When AgCuHgSnTe4 (#82) (+3% [100] uniaxial strain) is calculated with r2SCAN meta-GGA, the total energy per atom referenced to zero strain is 2.543 meV atom⁻¹ and the uniaxial stress (+ tensile, − compressive) is 0.902 GPa.
When Ir7Fe2 (P-31m) is calculated with HSE06 hybrid DFT (remark: not the ground state), the DOS within ~0.2 eV of EF is 0.487 states/eV per atom, the spin polarisation in the vicinity of the Fermi level is 1.52 % and the highest spin moment of any atom is 3.640 μ_B.
When YFe2NiGa4 (#166) is calculated with HSE03, the calculated band-gap energy is 0.00 eV.
When Hf4MgN2Te (P-6m2) is calculated with AM05 (remark: doubtful: it includes the strain energy of another functional's geometry), the enthalpy of formation is -1.08 eV/atom.